DFT results

amorphous InGaZnO4 (cooled at 3 K/ps), O atom (bonded to 2 In, 1 Ga and 1 Zn; 2.88 Å from the defect) at an O vacancy (charge 0; the missing O was bonded to 2 In and 1 Ga; nearest metals Ga at 1.6 Å, In at 1.8 Å, In at 2.4 Å, Ga at 3.3 Å and Zn at 3.4 Å) by HSE06 on r2SCAN geometries (remark: such values missed their lab check; a learned potential made the glass) -> ¹⁷O quadrupole coupling constant (C_Q) -2.68 MHz